Simulation summary

| Compound | System | Method | Remark | C_Q (e²qQ/h) of ¹⁷O [MHz] |
|---|---|---|---|---|
| InGaZnO₄ (amorphous) | O atom (bonded to 1 In, 1 Ga and 1 Zn; 3.26 Å from the defect) at interstitial H (charge +1; as a hydroxyl; nearest metals Zn at 2.3 Å, Zn at 2.5 Å, In at 2.5 Å, In at 2.6 Å and In at 2.8 Å) | HSE06 on r2SCAN geometries | such values missed their lab check; a learned potential made the glass | 5.04 |